Computed values

RPBE gives BaSrFeBiO6 (space group F-43m) (remark: not the ground state; doubtful) an electronic density of states near the Fermi level (within about 0.2 eV) of 0.129 states/eV per atom and a degree of spin polarisation around E_F of -76.36 %.
revPBE predicts that AlB5N6 (space group Amm2, No. 38) (remark: doubtful) has a hole effective mass m_h* harmonically averaged over directions of 1.169 m0.
DFT-PBE gives Pb2TiHfO6 (space group P4/mmm, No. 123) (remark: without LO-TO splitting) a highest phonon wavenumber at q = 0 (without LO–TO splitting) of 767 1/cm.
DFT-PBE predicts that LiCaAlF6 (space group P-31c) (+2% biaxial strain in the (0001) plane, other dimensions held) has a calculated E_g^dir of 7.442 eV. In the lab, unstrained LiCaAlF6 (P-31c) shows an optical gap of 10.7 eV (optical absorption edge).
DFT-PBE predicts that TiHf2TaO8 (space group P2) has a max. atomic spin moment m_s of 0.509 Bohr magnetons.
PBE+D3(BJ) gives rhombohedral bismuth triselenide ((0001)-plane biaxial strain: +3%, cell clamped out of plane) (remark: doubtful: the gap is so narrow that the bands may be crossed or inverted) a calculated band gap E_g of 0.14 eV. Measurements on unstrained Bi2Se3 (tetradymite, R-3m) find a band gap of 0.27 eV (298 K).
GFN1-xTB (tight binding) predicts that ordered W0.5Mo0.5Se2 (space group P-6m2, No. 187) (remark: doubtful: it relaxed to a cell whose proportions differ from the given one's by over 8%) has a conduction-band effective mass of 1.06 m0.
PBE+D3(BJ) gives elemental selenium (space group P3121, No. 152) (-0.75% equibiaxial strain in (0001)) a lowest zone-center optical phonon frequency (negative if imaginary) of 128.9 1/cm.
DFT-PBEsol gives a freestanding sheet of Sb2STe2 a lattice parameter along the a axis of 4.114 Å, a ⟨d_NN⟩ of 2.886 Å, an out-of-plane distance between the outermost atoms of 7.099 Å, a minimum first-shell distance around Sb of 2.689 Å and a longest Sb bond length in the first coordination shell of 3.127 Å.
DFT-PBE predicts that ordered TiSi0.625Ge0.375 (space group Cm, No. 8) (2 GPa) has a longest Ti bond length in the first coordination shell of 3.288 Å and a relative volume variation of -1.507 %.
DFT (LDA) gives a freestanding sheet of Ga3TeSeS a conduction-band effective mass of 0.20 m0.
HSE06@PBE predicts that GaAl2P3 (space group P3m1, No. 156) (with the lattice vectors of GaAl2As3) has a calculated band gap E_g of 2.24 eV.